Formula  Symmetry  System  Method  Remark  Result
PtTi6Te2  P-62m  -  r2SCAN meta-GGA  -  density of states within about 0.4 eV of the Fermi level 0.746 states/eV per atom
BaSr3Bi2S  I4mm  -  HSE06 hybrid DFT  -  calculated band gap 1.0 eV
Au3Na2KP2  R-3m  -  SG4  -  formation energy -0.4 eV/atom
Sn2Ge3C (100)  Imm2  9.7 Å thick  DFT-LDA  -  electron affinity 4.5 eV
Al2In3P4As  Imm2  -  HSE06 hybrid DFT  -  volume 24 Å³/atom
Ti2ScCaBa2O9  P-3m1  -  SevenNet-0 (machine-learned potential)  -  elastic constant C44 61.97 GPa; highest zone-centre vibration of the computed cell 714.0 cm⁻¹; Poisson's ratio (Hill average) 0.288; longitudinal speed of sound in a polycrystal 6.888 km/s; transverse speed of sound in a polycrystal 3.760 km/s; elastic Debye temperature 527.7 K
La2WO6  P21/c  neutral O vacancy (site 1 of 3), 36-atom cell, from the pure elements  HSE06 hybrid DFT  -  formation energy 5.6 eV
GaAl3Sb4  Pmm2  neutral Al vacancy (site 1 of 2), 32-atom cell  PBEsol+D3(BJ)  doubtful: the moment doesn't fit the electron count, so bands are partly filled on this k-mesh  net spin moment of the cell 1.792 μB; largest spin moment on one atom 0.125 μB